DFT results

When the ZnSe(001)/HfSn interface is calculated with DFT-r2SCAN, the interfacial energy σ is 0.01 J m⁻².
We ran DFT-r2SCAN on the 6H-SiC(0001)/ErGa3 interface and found that its interfacial energy σ is 1.42 J m⁻².
We ran r2SCAN+rVV10 with HSE06 band edges on Fd-3m Bi2Ir2O7(110) on R-3m RbErO2(10-14) (remark: this method failed a lab check: a barrier's change between two metals on one substrate; 4f levels left out) and found that its barrier height ΦBn is 2.62 eV and its barrier height ΦBp is 2.47 eV.
When the Hg0.375Cd0.625S0.6875Te0.3125/In0.25Al0.75P0.25Sb0.75 heterojunction grown on InAs(110) is calculated with HSE06 + SOC, the valence-band edge of the first layer above that of the second layer is -0.615 eV, the theoretical bandgap of the first layer is 0.735 eV and the theoretical bandgap of the second layer is 1.413 eV.
We ran r2SCAN+rVV10 on Pm-3m HoMg(110)/P42/m PdS(101) and found that its shortest distance across the interface is 2.42 Å.
We ran r2SCAN+rVV10 on I4/mmm ZrAl3(001)/Pm-3n W(100) and found that its work of separation per unit area is 4.16 J m⁻², its shortest distance across the interface is 2.41 Å and its interfacial contact potential is -0.18 eV.
When Fm-3m NiSi2(110) on Pmmn Ag3Sn(100) is calculated with r2SCAN+rVV10, the work of separation per unit area is 1.42 J m⁻², the shortest distance across the interface is 2.57 Å and the interfacial contact potential is -0.01 eV.
We ran r2SCAN+rVV10 on a Mo0.25W0.75Se2/ZrSe2 heterobilayer and found that its interlayer binding energy is 15.80 meV Å⁻², its vdW gap width is 3.462 Å and its interface dipole barrier is -0.099 eV.
When a film of a-BInO3 on 4H-SiC is calculated with r2SCAN with hybrid band edges (remark: a learned potential made the glass; this method failed a lab check: barrier for electrons), the conduction band offset (insulator relative to the semiconductor) is -1.116 eV.
We ran DFT-r2SCAN on the InAlAs2(110)/PdSi interface and found that its interfacial energy σ is 0.67 J m⁻².
We ran r2SCAN+rVV10 with HSE06 band edges on Fe(110) on ZrO2(110) (polar orthorhombic hafnia structure) and found that its barrier height ΦBn is 1.84 eV.
We ran r2SCAN+rVV10 on Immm Sr2PdO3(001)/F-43m AlAs(111)A and found that its work of separation per unit area is 1.50 J m⁻², its shortest distance across the interface is 1.80 Å and its potential step due to the interface dipole is -2.23 eV.
When P63/mcm Hf5Ge3(10-11)/P4mm PbTiO3(210) is calculated with r2SCAN+rVV10 (remark: this method failed a lab check: work of separation), the work of separation per unit area is 2.95 J m⁻².
When single-layer h-BN on a Co(0001) electrode is calculated with r2SCAN+rVV10 with HSE06 band edges, the barrier height ΦBn is 2.022 eV and the barrier height ΦBp is 3.599 eV.
We ran HSE06 + SOC on the AlN/GaN heterojunction grown on Al0.625Ga0.375N(0001) and found that its conduction-band edge of the second layer above that of the first layer is -1.393 eV, its theoretical bandgap of the first layer is 5.426 eV and its theoretical bandgap of the second layer is 3.293 eV. Experimentally, the interface of AlN with GaN has a conduction band offset of 1.75 eV (in size, approximate value).
We ran r2SCAN+rVV10 on Ag(111) deposited on HfO2(101) (tetragonal zirconia type) (remark: this method failed a lab check: a work of adhesion's change between two substrates) and found that its interface separation energy is 0.68 J m⁻², its W_adh (upper limit 2 × metal surface energy) is 0.68 J m⁻² and its angle of contact is 117 degrees.
When Ir(111) on ZrO2(−111) (baddeleyite structure) is calculated with r2SCAN+rVV10, the interfacial spacing d is 1.91 Å.
When C_Si substitutional impurity at the CoSi2(111)∥Si(111) interface, type-A orientation (1.95×10¹⁴ per cm²) is calculated with DFT-HSE06 (remark: another sort of site lies lower; a lone dopant may differ; an idealized interface; the same calculation in r2SCAN failed its lab check), the ΦBn is 0.30 eV and the valence-band Schottky barrier is 0.86 eV.
We ran r2SCAN+rVV10 with dielectric-dependent hybrid r2SCAN band edges on P-4m2 AlGaAs2(100) [zincblende (110)] on I-42d CuInSe2(110) (remark: not checked against measurements) and found that its valence-band edge of the film above that of the substrate is -0.04 eV and its conduction-band edge of the film above that of the substrate is 1.04 eV.
We ran r2SCAN+rVV10 on P-421m BaSe3(100) on R-3c Ga2O3(0001) and found that its work of separation per unit area is 0.83 J m⁻², its shortest distance across the interface is 2.38 Å and its potential step due to the interface dipole is 1.26 eV.
We ran r2SCAN+rVV10 on I-4 Zr3Te(110)/I4/mmm Ba4Sb2O(001) (remark: this method failed a lab check: work of separation) and found that its work of separation per unit area is 1.31 J m⁻².
When Pm-3m MgAu(110)/P63/mmc WSe2(0001) is calculated with r2SCAN+rVV10, the shortest distance across the interface is 2.87 Å and the potential step due to the interface dipole is -0.02 eV.
We ran r2SCAN+rVV10 on Ba(110) deposited on rock salt-type ZrC(110) and found that its interfacial spacing d is 2.17 Å.
We ran r2SCAN+rVV10 on I4/mcm Ta2Si(101)/Fm-3m NdSe(100) and found that its work of separation per unit area is 1.83 J m⁻², its shortest distance across the interface is 2.70 Å and its interfacial contact potential is 1.59 eV.